Crystal, Space group, System, Functional, Remark, Specific surface energy [J m⁻²]
Ag2Al2SSe3, C2, "(100) surface, 16.3 Å film", rVV10, doubtful: it includes the strain energy of another functional's geometry, 0.86
tetragonal CaAlSi, I41md, "(100) surface, 6.3 Å thick layer", DFT-LDA, doubtful: it includes the strain energy of another functional's geometry, 1.11
hexagonal Sc3RuRh2Ga3, P-62m, "(10-10) surface, 6.3 Å thick layer", DFT (PBEsol), -, 1.83
trigonal RbCrVCl6, P312, "(11-20) surface, 6.2 Å thick layer", DFT-LDA, doubtful: it includes the strain energy of another functional's geometry, 0.38
orthorhombic Sr2MgBi2, Cmc21, "(110) surface, 9.4 Å thick layer", hybrid DFT (HSE06), -, 0.72
Sr2CeO4, Pbam, "(010) surface, 10.3 Å film", hybrid DFT (HSE06), -, 0.86
CaHgO2, P63/mmc, "(11-20) surface, 8.9 Å film", HISS, doubtful: it includes the strain energy of another functional's geometry, 0.62
orthorhombic TiSnS3Se, Imm2, "(110) surface, 15.1 Å thick layer", DFT (PBEsol), -, 0.33
orthorhombic HfPd6Zn5, Cmmm, "(010) surface, 18.1 Å thick layer", DFT (r2SCAN), -, 1.53
tetragonal SrCaCr2O8, I-4m2, "(100) surface, 7.4 Å thick layer", r2SCAN+rVV10, -, 0.44
hexagonal Hf3PdNi2Al3, P-62m, "(10-10) surface, 6.0 Å thick layer", DFT (PBEsol), -, 2.43
tetragonal MgHf4Zn, P4/mmm, "(101) surface, 12.2 Å thick layer", hybrid DFT (HSE06), doubtful: it includes the strain energy of another functional's geometry, 1.89
LaPdCuSn2, P21/m, "(100) surface, 9.1 Å film", r2SCAN+SOC, doubtful: it includes the strain energy of another functional's geometry, 1.04
Pd2Ni, I4/mmm, "(100) surface, 5.4 Å film", DFT (r2SCAN), -, 1.80
monoclinic NiAu2Sn4, C2/m, "(001) surface, 11.5 Å thick layer", hybrid DFT (HSE06), doubtful: it includes the strain energy of another functional's geometry, 0.86
PbSe, P63/mmc, "(10-10) surface, 3.6 Å film", hybrid DFT (HSE06), doubtful: it includes the strain energy of another functional's geometry, 0.44